Computed values

crystal; symmetry; case; functional; bulk elastic modulus [GPa]; experiment
B2 CuSc; Pm-3m, No. 221; -; MACE-MPA-0 (machine-learned potential); 79; -
F3INa4; Pm-3m, No. 221; -; PET-OMAD-S (machine-learned potential); 29; -
zircon-type AsLuO4; -; -; PBEsol; 146; -
Mg2N2Sr; P-3m1, No. 164; -; PBEsol; 99; -
antifluorite Rb2S; -; +0.75% uniaxial strain along [001]; PBEsol; 18; -
B1 ClLi; -; -; PET-OMAD-S (machine-learned potential); 34; bulk modulus = 29.7 GPa (ultrasonic)
AlN2Ti; P4/mmm, No. 123; -; PET-OMAD-S (machine-learned potential); 226; -
Cu3LaAl2O6; C2/m; -; PBEsol; 145; -
defect chalcopyrite CdGa2Te4; -; -; PET-OMAD-S (machine-learned potential); 29; -
ordered Zr0.5Hf0.5O2; I41/a, No. 88; -; PBEsol; 198; -
TaSiC2; P-4m2; -; MACE-MPA-0 (machine-learned potential); 154; -
ordered Ga0.5In0.5As; I-42d, No. 122; -; SevenNet-0 (machine-learned potential); 48; -